According to r2SCAN, cubic Ba1 Ca1 H6 Li2 [Fm-3m, #225] (remark: doubtful: the cell and its end members may not have kept one structure) has a mixing energy relative to LiBaH₃ and LiCaH₃ in the Pm-3m structure of 27.69 meV/atom.